According to PBE0-D3(BJ), gaseous [ZrH4]2 has a shortest Zr–H bond distance between the central atom and a ligand of 1.837 Å, a longest Zr–H distance from central atom to ligand of 2.039 Å, a q(Zr) of the central atom, IAO of 1.06 e, a Bader charge of the central Zr atom of 2.12 e and a distance between the two central atoms of 3.055 Å.